When cubic diamond (Fd-3m) with 3.12% substitution of C by As (dopant density 5.5×10²¹ cm⁻³) (periodic array of neutral dopants, at the undoped r2SCAN lattice, no spin-orbit coupling) is calculated with HSE06 on r2SCAN geometries (remark: not checked against measurements; the Fermi level is uncertain), the ε_F − ε_c is 0.617 eV.